CdCl2-type MgCl2: calculated and measured properties

Cohesive energy: calculated: r2SCAN+rVV10 3.71 eV/atom; AFQMC 3.641 eV/atom; AFQMC on cohesion (with the RPA's size correction) 3.649 eV/atom; diffusion Monte Carlo on cohesion (with LDA's fixed nodes) 3.58 eV/atom; DFT (r2SCAN) 3.6 eV/atom | experiment: 245.69 kcal/mol, or 3.5514 eV per atom (single crystal, 0 K)